DFT results

Q: What does r²SCAN give for the point defect Ir$_{Co}$ (site 1 of 2) in Co$_3$YO$_6$ (space group C2/m) (1/9 substitution)?
A: The cell length a is 4.952 Å, the b lattice parameter is 8.573 Å, the c-axis length is 5.448 Å, the ⟨d⟩ from the doped site to its 6 NNs is 2.030 Å and the volume change per atom is 2.360 %.